Calculated properties

Q: What does r²SCAN+rVV10 give for amorphous Te-Ge-Se-Ag (27 at.% Ge, 25 at.% Se and 18 at.% Ag, balance Te) (remark: a learned potential made the glass)?
A: The density (d) is 5.848 g/cc, the tensile modulus is 29.497 GPa, the average CN is 3.627, the mean bond length ⟨d⟩ is 2.682 Å and the ΔE<sub>form</sub> is -0.050 eV/atom.

Q: What does r²SCAN+rVV10 give for amorphous silicon germanium aluminum oxide (Si<sub>0.59</sub>Ge<sub>0.24</sub>Al<sub>0.17</sub>O<sub>1.915</sub>) (remark: a learned potential made the glass)?
A: The density (d) is 2.688 g/cc, the tensile modulus is 64.742 GPa, the average coordination number of the cations is 4.034, the mean bond length ⟨d⟩ is 1.676 Å and the ΔE<sub>form</sub> is -2.665 eV/atom.

Q: What does r²SCAN+rVV10 give for amorphous Hf62Al38 oxide (remark: a learned potential made the glass)?
A: The density (d) is 7.561 g/cc, the tensile modulus is 149.461 GPa, the average coordination number of the cations is 5.695, the mean bond length ⟨d⟩ is 2.015 Å and the ΔE<sub>form</sub> is -3.547 eV/atom.

Task: estimate the r²SCAN+rVV10 result for amorphous Si<sub>28.9</sub>Ca<sub>14.9</sub>O<sub>23</sub>N<sub>33.1</sub> (remark: a learned potential made the glass).
Answer: mass per unit volume 2.92 g/cc

Q: What does DFT-r2SCAN give for amorphous Fe-Al-B (20 at.% Al and 15 at.% B, balance Fe) (remark: a learned potential made the glass)?
A: The mass per unit volume is 6.32 g/cc.

Task: estimate the r²SCAN+rVV10 result for (Al2O3)0.364(SiO2)0.45(P2O5)0.116(Li2O)0.07 glass (remark: a learned potential made the glass).
Answer: mass per unit volume 2.60 g/cc

Q: What does DFT-r2SCAN give for amorphous Zr61Si39 (remark: a learned potential made the glass)?
A: The mass per unit volume is 5.67 g/cc.

Task: estimate the r²SCAN+rVV10 result for amorphous As17Se58Te13S12 (remark: a learned potential made the glass).
Answer: density (d) 4.346 g/cc, tensile modulus 14.158 GPa, average CN 2.200, mean bond length ⟨d⟩ 2.419 Å and ΔE<sub>form</sub> 0.046 eV/atom

Task: estimate the r²SCAN+rVV10 result for amorphous Si<sub>23.5</sub>Al<sub>15.6</sub>O<sub>42</sub>N<sub>18.9</sub> (remark: a learned potential made the glass).
Answer: density (d) 2.855 g/cc, tensile modulus 148.250 GPa, average coordination number of the cations 4.129, mean bond length ⟨d⟩ 1.739 Å and ΔE<sub>form</sub> -2.385 eV/atom

Q: What does r²SCAN+rVV10 give for amorphous In70Sn18Zn12 oxide (remark: a learned potential made the glass)?
A: The density (d) is 6.738 g/cc, the tensile modulus is 105.152 GPa, the average coordination number of the cations is 5.525, the mean bond length ⟨d⟩ is 2.130 Å and the ΔE<sub>form</sub> is -1.758 eV/atom.

Q: What does r²SCAN+rVV10 give for amorphous (Zr<sub>0.64</sub>Ti<sub>0.36</sub>)O<sub>2</sub> (remark: a learned potential made the glass)?
A: The mass per unit volume is 4.98 g/cc.

Task: estimate the r²SCAN+rVV10 result for amorphous HZO (Zr:Hf = 94:6) (remark: a learned potential made the glass).
Answer: mass per unit volume 5.76 g/cc

Task: estimate the r²SCAN+rVV10 result for amorphous tantalum gallium germanium oxide (Ta<sub>0.68</sub>Ga<sub>0.17</sub>Ge<sub>0.15</sub>O<sub>2.255</sub>) (remark: a learned potential made the glass).
Answer: density (d) 6.667 g/cc, tensile modulus 85.274 GPa, average coordination number of the cations 5.163, mean bond length ⟨d⟩ 1.918 Å and ΔE<sub>form</sub> -2.696 eV/atom

Q: What does r²SCAN+rVV10 give for amorphous silicon phosphorus germanium oxide (Si<sub>0.71</sub>P<sub>0.18</sub>Ge<sub>0.11</sub>O<sub>2.09</sub>) (remark: a learned potential made the glass)?
A: The mass per unit volume is 2.42 g/cc.

Task: estimate the r²SCAN+rVV10 result for amorphous hafnium barium oxide (Hf<sub>0.65</sub>Ba<sub>0.35</sub>O<sub>1.65</sub>) (remark: a learned potential made the glass).
Answer: mass per unit volume 7.74 g/cc

Q: What does r²SCAN+rVV10 give for amorphous Si-Ba-O (cation ratio Si:Ba = 90:10) (remark: a learned potential made the glass)?
A: The density (d) is 2.676 g/cc, the tensile modulus is 59.546 GPa, the average coordination number of the cations is 4.280, the mean bond length ⟨d⟩ is 1.813 Å and the ΔE<sub>form</sub> is -3.009 eV/atom.